Calculated properties

Crystal	Functional	Result
P substituting for Si in plane 4 (site 3, 4 Si neighbors) at the a-Co0.50Si0.50/Si interface, sample 2	HSE06 with spin–orbit coupling	E_seg (bulk → site) -0.69 eV; electron SBH shift -1.04 eV
Co Σ19(331) GB with F substituting for Co at the open site	r²SCAN	specific resistance γ_R 1.542 fΩ m²